First-principles data

| Compound | Symmetry | System | Functional | Remark | Surface energy per unit area [J/m²] |
|---|---|---|---|---|---|
| RuAsTe (001) | P2_1/c, no. 14 | 5.9 Å thin film | LDA | doubtful: it includes the strain energy of another functional's geometry | 1.18 |
| BaTlAs (11-20) | P3m1, no. 156 | 9.2 Å thin film | LDA | doubtful: it includes the strain energy of another functional's geometry | 0.58 |
| Sr2Sc2O5 (001) | C2/m, no. 12 | 11.1 Å thin film | HSE | doubtful: the cells may differ in a second way, such as a distortion that only some of them made, so their differences needn't come from the stated change | 1.01 |
| L12 Ni3Ge (311) | - | 4.3 Å thin film | r²SCAN | - | 2.04 |
| GaAl4PAs4 (010) | Imm2, no. 44 | 10.0 Å thin film | HSE | - | 0.83 |
| MnBiO4 (110) | I4_1/amd, no. 141 | 7.7 Å thin film | r²SCAN+rVV10 | - | 0.69 |
| Cu2AlTeSe2 | Cmc21 | (110) surface, 11.9 Å film | HSE | doubtful: it includes the strain energy of another functional's geometry | 0.35 |
| ScCo6Ge4Si2 (10-11) | P6/mmm, no. 191 | 11.2 Å thin film | GGA-PBEsol | - | 1.98 |